RhPt5 (Cmmm), (100)-oriented surface, 5.8 Å slab / r²SCAN / workfunction 5.64 eV